Computed values

compound, symmetry, system, theory, remark, result, lab value
YTl2InBr6, R3, "Cd substituting for Tl (site 2 of 2), 1 in 6", DSH, doubtful, computed widest gap near the Fermi level 1.916 eV, -
Ti4Mo3, R-3m, -, HSE06, -, computed band gap 0.00 eV, -
Hf2TiSiC4 (11-20), P3m1, d_slab = 5.1 Å, HISS, -, computed band gap 0.96 eV, -
ZrVSe4, P2/m, "sheet, 2 layers", HISS, -, net magnetic moment 0.21 μB per atom, -
Cd3Zn2SSe4, R3m, "(11-20) surface, 4.1 Å film", HSE06, -, computed band gap 3.00 eV, -
ZnO (11-20), R3m, d_slab = 6.4 Å, HSE06, -, computed smallest direct gap 3.009 eV, "bulk ZnO (wurtzite, P63mc): band gap 3.35 eV (300 K, direct)"
Mn4RhCo3 (100), I4/mmm, d_slab = 6.1 Å, AM05, -, computed band gap 0.00 eV, -
CsPbSe3, P-1, -, PBEsol, -, computed band gap 0.59 eV, -
Ba3Gd4O9, R3, "neutral Gd vacancy (site 3 of 4), 32-atom cell", r²SCAN, doubtful, net spin moment of the cell 46 μB; largest spin moment on one atom 6.911 μB, -
ordered In0.5Ga0.5As0.25Sb0.75, P3m1, "substitutional Te on the As site, substituted fraction x = 1/4", HSE06, -, computed gap between filled and empty levels 0.000 eV, -
SrV3O7, Pmmn, "substitutional Au on the vanadium site (10-fold site), 8.33% Au doping", DSH, doubtful, computed widest gap near the Fermi level 2.684 eV, -
kesterite Cu2ZnSnS4, -, "substitutional Si on the S site, substituted fraction x = 1/16", PET-OMat-S (machine-learned potential), -, substitution energy 2.42 eV, -
HfNbCoSi2, C2/m, "substitutional Ge on the Si site (next to 3 Co, 4 Hf, 1 Nb and 1 Si), substituted fraction x = 1/12", HSE06, -, density of states within about 0.4 eV of the Fermi level 0.372 states/eV per atom, -
Sc7TaAg4Zn4, C2/m, dopants on mutually distant sites, r²SCAN, -, shortest distance between the two Ta atoms 4.462 Å, -
ordered LiNbSe1.5S0.5 (11-20), P3m1, d_slab = 8.6 Å, HISS, doubtful: it includes the strain energy of another functional's geometry, surface energy 1.31 J/m², -
Cu2ZrS3, P2_1/m, "freestanding sheet, 2 layers thick", HISS, "doubtful: the cells may differ in a second way, such as a distortion that only some of them made, so their differences needn't come from the stated change", electron affinity 4.32 eV, -